Relaxed structures from a DFT study of Be on Al's site next to Te on As's site in AlAs (F-43m)

They can include metastable forms, forms that only their symmetry keeps from distorting, and reference structures, such as a clean host or a free molecule. Many lattices were held, and may come from another functional. Learned potentials proposed many of the starting structures, and made any amorphous part.

A supercell with the defect (31 Al, 31 As, 1 Be and 1 Te atoms), relaxed in r2SCAN:
64
Lattice="0 0 11.3573 0 11.3574 0 -11.3574 0 0" pbc="T T T"
Al -5.674 0.003 0.015
Al -0.013 0.013 0.013
Al -8.514 2.85 0.014
Al -5.664 5.662 0.017
Al -8.51 8.524 0.017
Al -2.828 8.521 0.011
As -9.923 1.417 1.428
As -4.251 1.428 1.42
As -7.084 4.246 1.432
As -1.416 4.262 1.416
As -9.937 7.099 1.419
As -4.26 7.113 1.427
As -7.094 9.943 1.426
As -1.431 9.951 1.427
Al -11.349 2.842 2.837
Al -8.513 5.664 2.828
Al -2.836 5.683 2.837
Al -0.012 8.521 2.826
Al -8.469 0.029 2.866
Al -5.687 2.81 2.868
Al -5.651 8.562 2.863
Al -2.863 11.348 2.862
As -1.423 1.43 4.248
As -7.081 7.084 4.234
As -9.955 9.96 4.231
As -7.01 1.352 4.326
As -9.923 4.25 4.261
As -4.252 4.259 4.25
As -1.428 7.113 4.258
As -4.321 10.023 4.312
Be -5.545 0.118 5.561
Al -8.47 2.813 5.649
Al -8.615 8.426 5.573
Al -2.865 8.564 5.645
Al -0.018 0.006 5.673
Al -2.863 2.817 5.687
Al -5.674 5.663 5.676
Al -0.013 5.665 5.665
As -4.321 1.367 7.012
Te -7.03 10.007 7.029
As -9.955 1.447 7.075
As -7.095 4.253 7.092
As -1.431 4.252 7.085
As -9.957 7.081 7.107
As -4.235 7.087 7.079
As -1.431 9.946 7.089
Al -2.865 0.033 8.471
Al -5.651 2.816 8.474
Al -0.012 2.852 8.515
Al -8.51 5.662 8.511
Al -2.828 5.668 8.515
Al -0.019 8.527 8.508
Al -8.615 0.105 8.61
Al -5.577 8.422 8.614
As -1.428 1.42 9.922
As -9.937 4.259 9.937
As -4.26 4.251 9.923
As -1.42 7.1 9.936
As -4.234 9.957 9.949
As -7.081 1.445 9.951
As -7.105 7.077 9.958
As -9.957 9.929 9.955
Al -2.836 2.841 11.352
Al -11.355 5.68 11.356

A supercell with the defect (31 Al, 31 As, 1 Be and 1 Te atoms), relaxed in HSE06:
64
Lattice="0 0 11.3573 0 11.3574 0 -11.3574 0 0" pbc="T T T"
Al -5.674 0.003 0.015
Al -0.013 0.012 0.013
Al -8.514 2.85 0.013
Al -5.665 5.662 0.017
Al -8.51 8.524 0.016
Al -2.828 8.521 0.01
As -9.922 1.417 1.429
As -4.252 1.428 1.42
As -7.084 4.245 1.433
As -1.416 4.262 1.415
As -9.937 7.099 1.419
As -4.26 7.113 1.427
As -7.094 9.943 1.426
As -1.431 9.951 1.428
Al -11.349 2.842 2.837
Al -8.514 5.665 2.828
Al -2.835 5.684 2.837
Al -0.011 8.522 2.827
Al -8.467 0.031 2.867
Al -5.687 2.808 2.87
Al -5.65 8.563 2.864
Al -2.864 11.348 2.863
As -1.424 1.43 4.248
As -7.08 7.085 4.234
As -9.953 9.962 4.231
As -7.004 1.347 4.332
As -9.923 4.25 4.261
As -4.251 4.259 4.25
As -1.428 7.114 4.259
As -4.326 10.028 4.316
Be -5.551 0.111 5.568
Al -8.467 2.812 5.647
Al -8.613 8.428 5.574
Al -2.866 8.566 5.644
Al -0.017 0.006 5.673
Al -2.864 2.815 5.688
Al -5.674 5.663 5.676
Al -0.013 5.665 5.666
As -4.326 1.362 7.008
Te -7.027 10.01 7.026
As -9.953 1.448 7.074
As -7.094 4.252 7.092
As -1.431 4.251 7.085
As -9.956 7.081 7.106
As -4.235 7.087 7.078
As -1.431 9.946 7.089
Al -2.866 0.034 8.469
Al -5.65 2.814 8.472
Al -0.011 2.852 8.515
Al -8.51 5.662 8.511
Al -2.829 5.668 8.515
Al -0.019 8.527 8.508
Al -8.613 0.104 8.608
Al -5.578 8.424 8.612
As -1.429 1.419 9.921
As -9.937 4.259 9.937
As -4.26 4.251 9.923
As -1.42 7.1 9.936
As -4.235 9.958 9.948
As -7.08 1.444 9.95
As -7.106 7.078 9.957
As -9.957 9.929 9.954
Al -2.836 2.841 11.352
Al -11.355 5.68 11.356

A supercell with the defect (31 Al, 31 As, 1 Be and 1 Te atoms), relaxed in PBEsol:
64
Lattice="0 0 11.3573 0 11.3574 0 -11.3574 0 0" pbc="T T T"
Al -5.673 0.002 0.017
Al -0.013 0.012 0.013
Al -8.512 2.85 0.014
Al -5.663 5.66 0.018
Al -8.509 8.526 0.017
Al -2.828 8.521 0.01
As -9.92 1.415 1.429
As -4.25 1.43 1.42
As -7.08 4.241 1.437
As -1.411 4.264 1.412
As -9.935 7.1 1.42
As -4.26 7.114 1.428
As -7.095 9.945 1.429
As -1.433 9.952 1.43
Al -11.347 2.843 2.835
Al -8.512 5.665 2.828
Al -2.832 5.684 2.835
Al -0.011 8.522 2.826
Al -8.464 0.034 2.871
Al -5.686 2.803 2.876
Al -5.65 8.563 2.865
Al -2.868 11.347 2.866
As -1.426 1.433 4.245
As -4.25 4.259 4.248
As -7.077 7.084 4.233
As -9.955 9.966 4.229
As -6.994 1.335 4.343
As -9.92 4.25 4.263
As -1.429 7.116 4.259
As -4.337 10.035 4.321
Be -5.559 0.096 5.582
Al -8.464 2.808 5.644
Al -8.615 8.428 5.572
Al -2.871 8.569 5.639
Al -0.022 0.007 5.672
Al -2.868 2.813 5.689
Al -5.673 5.661 5.676
Al -0.013 5.665 5.666
As -4.337 1.358 7.001
Te -7.023 10.014 7.022
As -9.955 1.45 7.07
As -7.095 4.25 7.091
As -1.433 4.249 7.084
As -9.957 7.082 7.109
As -4.233 7.087 7.075
As -1.437 9.948 7.087
Al -2.871 0.039 8.467
Al -5.65 2.814 8.472
Al -0.011 2.852 8.514
Al -8.509 5.662 8.51
Al -2.828 5.669 8.515
Al -0.022 8.53 8.505
Al -8.615 0.107 8.607
Al -5.577 8.423 8.613
As -1.428 1.419 9.92
As -9.935 4.259 9.936
As -4.26 4.251 9.922
As -1.42 7.101 9.935
As -4.233 9.961 9.949
As -7.077 1.444 9.951
As -7.107 7.077 9.959
As -9.958 9.927 9.954
Al -2.832 2.842 11.351
Al -11.351 5.683 11.352

A supercell with the defect (31 Al, 31 As, 1 Be and 1 Te atoms), relaxed in RPBE:
64
Lattice="0 0 11.3573 0 11.3574 0 -11.3574 0 0" pbc="T T T"
Al -5.674 0.002 0.017
Al -0.012 0.012 0.013
Al -8.512 2.85 0.013
Al -5.663 5.661 0.017
Al -8.509 8.526 0.017
Al -2.829 8.521 0.01
As -9.919 1.415 1.428
As -4.25 1.43 1.419
As -7.08 4.242 1.436
As -1.412 4.263 1.413
As -9.935 7.1 1.42
As -4.259 7.114 1.428
As -7.095 9.944 1.429
As -1.433 9.952 1.43
Al -11.346 2.843 2.835
Al -8.511 5.666 2.828
Al -2.832 5.684 2.835
Al -0.01 8.522 2.827
Al -8.464 0.035 2.87
Al -5.687 2.804 2.874
Al -5.649 8.564 2.865
Al -2.868 11.347 2.866
As -1.426 1.433 4.245
As -4.25 4.259 4.248
As -7.077 7.085 4.234
As -9.955 9.966 4.229
As -6.994 1.336 4.343
As -9.92 4.25 4.262
As -1.428 7.116 4.26
As -4.338 10.035 4.323
Be -5.561 0.098 5.58
Al -8.465 2.809 5.644
Al -8.614 8.43 5.573
Al -2.87 8.569 5.639
Al -0.022 0.007 5.672
Al -2.868 2.812 5.689
Al -5.673 5.661 5.676
Al -0.012 5.665 5.666
As -4.338 1.355 7.001
Te -7.023 10.014 7.022
As -9.955 1.449 7.07
As -7.095 4.25 7.092
As -1.433 4.248 7.084
As -9.957 7.082 7.109
As -4.233 7.087 7.074
As -1.436 9.948 7.088
Al -2.87 0.039 8.467
Al -5.649 2.814 8.472
Al -0.01 2.852 8.514
Al -8.509 5.662 8.51
Al -2.828 5.669 8.515
Al -0.022 8.53 8.506
Al -8.614 0.106 8.606
Al -5.577 8.424 8.612
As -1.428 1.418 9.92
As -9.935 4.259 9.936
As -4.26 4.251 9.921
As -1.42 7.101 9.935
As -4.233 9.961 9.949
As -7.077 1.444 9.951
As -7.107 7.077 9.959
As -9.956 9.926 9.953
Al -2.833 2.842 11.35
Al -11.352 5.683 11.353
